Calculations on LiTaS2 (space group P21/m) with r2SCAN yield a formation enthalpy of -1.36 eV per atom. Calculations on Cr3ReO8 (space group Cmmm) with r2SCAN yield a formation enthalpy of -2.15 eV per atom. With r2SCAN, we obtain for hexagonal YPtGe (space group P6_3/mmc, no. 194) a formation enthalpy of -1.16 eV per atom. With HSE06, we obtain for orthorhombic LiSi2N3 (space group Pna2_1, no. 33) a formation enthalpy of -1.18 eV per atom. Calculations on tetragonal HgFe2S4 (space group P-42m, no. 111) with r2SCAN yield a formation enthalpy of -0.40 eV per atom. With r2SCAN, we obtain for orthorhombic YMnOs (space group Imma, no. 74) a formation enthalpy of -0.28 eV per atom. With r²SCAN+U, we obtain for orthorhombic Co2VO4(AsO4) (space group Amm2, no. 38) a formation enthalpy of -1.54 eV per atom. Calculations on rhombohedral ScMoO3 (space group R32, no. 155) with r²SCAN+U yield a formation enthalpy of -2.92 eV per atom. Calculations on tetragonal Sr2FeO3Cl (space group P4/nmm, no. 129) with r2SCAN yield a formation enthalpy of -2.63 eV per atom. With r2SCAN, we obtain for monoclinic CuAs2O6 (space group C2/m, no. 12) a formation enthalpy of -1.16 eV per atom. Calculations on K2NiSb2 (space group Cmcm) with r2SCAN yield a formation enthalpy of -0.33 eV per atom. Calculations on normal spinel CoGa2O4 with r²SCAN+U yield a formation enthalpy of -1.96 eV per atom. Calculations on ZnW2O4 (space group Fd-3m) with r2SCAN yield a formation enthalpy of -1.38 eV per atom. With r²SCAN+rVV10, we obtain for Mg2GeTeBr4 (space group P3m1) a formation enthalpy of -1.27 eV per atom. Calculations on monoclinic Ca2Ni5O8 (space group C2/m, no. 12) with r²SCAN+U yield a formation enthalpy of -1.66 eV per atom. Calculations on KBe2AsSe (space group I4mm) with rev-vdW-DF2 yield a formation enthalpy of -0.65 eV per atom. Calculations on trigonal RbZr2N3 (space group P-3m1, no. 164) with r2SCAN yield a formation enthalpy of -1.50 eV per atom. With PBE, we obtain for hexagonal LuPt2B (space group P6_222, no. 180) a formation enthalpy of -0.98 eV per atom. Calculations on orthorhombic NiVF4 (space group Cmmm, no. 65) with r2SCAN yield a formation enthalpy of -2.66 eV per atom. Calculations on ZnNi3O6 (space group R3) with r²SCAN+U yield a formation enthalpy of -1.03 eV per atom. With r2SCAN, we obtain for tetragonal Ti4Fe4H (space group I4/mmm, no. 139) a formation enthalpy of -0.23 eV per atom. Calculations on orthorhombic Cs6V2Br5F7 (space group Amm2, no. 38) with r²SCAN+U yield a formation enthalpy of -2.51 eV per atom. Calculations on monoclinic K2CoO3 (space group C2/m, no. 12) with r²SCAN+U yield a formation enthalpy of -1.38 eV per atom. Calculations on GeP (space group R3m) with r²SCAN+D4 yield a formation enthalpy of 0.06 eV per atom. As measured, GeP (C2/m) has a formation enthalpy of -21 kJ/mol (298.15 K). With r2SCAN, we obtain for monoclinic Na2S2O7 (space group C2, no. 5) a formation enthalpy of -1.70 eV per atom. In experiments on Na2S2O7 (P-1), the formation enthalpy is -1925.1 kJ/mol (298 K). With PBE, we obtain for NaCoCrF6 (space group Pc) a formation enthalpy of -2.37 eV per atom. With r2SCAN, we obtain for rhombohedral Be2TiO4 (space group R-3, no. 148) a formation enthalpy of -3.04 eV per atom. Calculations on orthorhombic K2CuSb (space group Cmcm, no. 63) with r2SCAN yield a formation enthalpy of -0.41 eV per atom. With PBE, we obtain for hexagonal Rb2Ni3S4 (space group P6_3/mmc, no. 194) a formation enthalpy of -0.74 eV per atom. Calculations on rhombohedral LiNiScAsO6 (space group R3, no. 146) with r²SCAN+U yield a formation enthalpy of -2.10 eV per atom. With r²SCAN+U, we obtain for rhombohedral BaFeO3 (space group R-3m, no. 166) a formation enthalpy of -2.20 eV per atom. With r2SCAN, we obtain for tetragonal CaLaAlO4 (space group I4mm, no. 107) a formation enthalpy of -3.47 eV per atom.